{"compound": "Ga2SiTe", "space_group": "I-42d", "system": "As substituting for Si, 1 in 8", "method": "r2SCAN", "cell length a [Å]": 5.950, "lattice constant c [Å]": 11.73, "avg. dopant–NN distance (4 neighbors) [Å]": 2.478, "relative change in mean atomic volume [%]": 0.576}
{"compound": "YRu2AsP", "space_group": "Fmm2", "method": "r2SCAN", "cell length a [Å]": 5.781, "cell length b [Å]": 5.786, "lattice constant c [Å]": 9.872, "density ρ [g/cm3]": 7.984, "average nearest-neighbor distance [Å]": 2.503, "mean interatomic distance between ruthenium and its 4 nearest neighbouring atoms [Å]": 2.378}
{"compound": "tetragonal Ge2 Hf3", "space_group": "P4/mbm", "system": "point defect Ir_Ge, 1 out of 12", "method": "r2SCAN", "cell length a [Å]": 7.110, "lattice constant c [Å]": 3.725, "avg. dopant–NN distance (9 neighbors) [Å]": 2.767, "relative change in mean atomic volume [%]": 0.434}
{"compound": "YZrZn6", "space_group": "P-6m2", "method": "r2SCAN", "cell length a [Å]": 6.022, "lattice constant c [Å]": 4.344, "density ρ [g/cm3]": 6.968, "average nearest-neighbor distance [Å]": 2.739, "mean interatomic distance between zirconium and its 12 nearest neighbouring atoms [Å]": 2.934}